Relaxed structures from a DFT study of B on Hf's site in HfZrO4 (P-1)

They can include metastable forms and reference structures, such as a clean host or a free molecule. Learned potentials proposed many of the starting structures, and made any amorphous part.

A periodic cell (BHf11O48Zr12, charge +1), relaxed in r2SCAN with forces of up to 0.37 eV/Å left:
72
Lattice="-6.0065 5.1987 -5.2178 -6.0416 -5.2094 -5.2139 -3.3502 0.0228 10.493" pbc="T T T"
O -8.582 -0.806 -7.135
Zr -10.338 0.131 -6.564
Hf -7.356 -2.474 -6.273
Hf -7.373 2.789 -6.278
O -9.077 1.694 -6.025
O -6.581 -4.114 -5.313
O -10.967 -1.308 -5.247
O -6.218 1.215 -5.095
O -11.351 1.257 -4.949
O -8.136 -1.687 -4.496
O -8.089 3.477 -4.425
Hf -9.835 -2.841 -4.09
Hf -9.766 2.381 -4.082
Zr -6.885 -0.274 -3.705
Zr -12.072 -0.24 -3.573
O -8.607 0.87 -3.366
O -5.145 -1.416 -2.942
O -10.455 -1.365 -2.662
O -5.276 3.82 -2.676
O -5.822 1.312 -2.472
O -10.911 1.342 -2.357
O -5.849 -4.05 -2.288
O -7.556 -0.98 -1.836
O -2.509 -0.908 -1.829
O -7.686 4.212 -1.82
O -12.813 -0.935 -1.73
Zr -9.316 0.195 -1.476
Zr -4.218 0.217 -1.509
Zr -14.606 0.177 -1.42
Hf -6.43 -2.494 -1.066
Hf -6.477 2.791 -1.059
O -3.09 1.773 -0.8
O -8.103 -3.607 -0.67
O -8.15 1.67 -0.706
O -4.897 -1.316 -0.155
O -9.962 -1.312 -0.054
O -10.511 1.262 0.231
O -5.354 1.265 0.155
O -7.23 -1.724 0.77
O -12.355 -1.637 0.836
O -7.263 3.529 0.82
Hf -8.887 -2.862 1.132
Hf -8.92 2.379 1.166
Zr -6.024 -0.259 1.511
Zr -0.824 -0.176 1.531
Zr -10.992 -0.306 1.575
O -7.726 0.901 1.88
O -2.567 0.94 1.865
O -7.662 -4.186 2.065
O -4.445 -1.359 2.508
O -9.547 -1.379 2.581
O -9.562 3.86 2.556
O -10.08 -3.842 2.693
O -10.051 1.339 2.801
O -4.918 1.343 2.759
O -6.795 -0.999 3.365
Zr -3.333 0.198 3.713
Zr -8.413 0.231 3.775
Hf -5.58 -2.376 4.199
Hf -5.543 2.815 4.186
O -7.21 1.687 4.522
O -7.272 -3.59 4.798
O -8.968 -1.371 5.223
O -4.09 -1.316 5.161
O -9.09 3.87 5.192
O -4.431 1.279 5.352
O -6.566 -1.403 5.924
O -7.716 -3.38 6.186
B -7.912 -1.874 6.266
Hf -8.024 2.408 6.387
Zr -5.147 -0.164 6.786
O -6.801 0.996 7.14
